Computed values

potassium hexacyanoferrate(III) in #14 / r²SCAN / field gradient Vzz (Fe): 11.6 ×10²¹ V/m² / field gradient's asymmetry (Fe): 0.39
Sr2Pd3Bi4 in Fmmm / r2SCAN+rVV10 / field gradient Vzz (Sr): 5.76 ×10²¹ V/m² / field gradient's asymmetry (Sr): 0.41 / quadrupole coupling size (Sr): 42.5 MHz / highest NQR line (Sr): 6.99 MHz / field gradient Vzz (Bi): -24.6 ×10²¹ V/m² / field gradient's asymmetry (Bi): 0.68
C2 Nb4 Sb1 Sn1 in #187 / r²SCAN / field gradient Vzz (Sn): -26.1 ×10²¹ V/m² / field gradient's asymmetry (Sn): 0.00 / field gradient Vzz (C): 0.13 ×10²¹ V/m² / field gradient's asymmetry (C): 0.00 / field gradient Vzz (Sb): -17.1 ×10²¹ V/m² / field gradient's asymmetry (Sb): 0.00
Fe3 Ru1 Sc2 in #166 / r²SCAN / field gradient Vzz (Sc): 0.29 ×10²¹ V/m² / field gradient's asymmetry (Sc): 0.00 / quadrupole coupling size (Sc): 1.54 MHz / highest NQR line (Sc): 0.330 MHz / field gradient Vzz (Fe): -5.64 ×10²¹ V/m² / field gradient's asymmetry (Fe): 0.01